HSE06 on r2SCAN geometries predicts that an In atom (bonded to 6 O; 3.00 Å from the defect) at an O vacancy holding two H (charge +2; as one H on metal and a hydroxyl; the missing O was bonded to 2 In, 1 Ga and 1 Zn; nearest metals Ga at 1.9 Å, Zn at 2.1 Å, In at 2.3 Å, In at 2.5 Å and Zn at 3.3 Å) in a-InGaZnO₄ (cooling rate 3 K/ps) (remark: such values missed their lab check, which had only other elements; a learned potential made the glass) has a quadrupole coupling C_Q of ¹¹⁵In of 258 MHz.